Computed values

With WC, we obtain for a P substitutional on Te (PTe) in stannite SnCdCu$_2$Te$_4$ (site fraction 1/16) a theoretical highest occupied to lowest unoccupied eigenvalue gap of 0.000 eV.

With HSE06, we obtain for a neutral As interstitial in Ga6Al2N3As5 (P1) (32-atom cell) a theoretical highest occupied to lowest unoccupied eigenvalue gap of 0.000 eV.